Compound	Symmetry	System	Theory	Result
Sn2SSe	Pmn21	(1 0 0)-oriented surface, 4.1 Å thick film	DFT-PBE	average nearest-neighbor distance ⟨dNN⟩ 2.657 angstrom; distance between the top and bottom atomic planes of the slab 3.253 angstrom; closest atom–atom distance 2.608 angstrom
SnGe2Si5C4	Pm	-	DFT-PBEsol	volume per atom 14.3 Å^3/atom
InWO3	Pm-3m	-	DFT-PBEsol	ΔEf -1.62 eV/atom
Si2GeSn	P3m1	-	DFT-PBE	volume per atom 24.9 Å^3/atom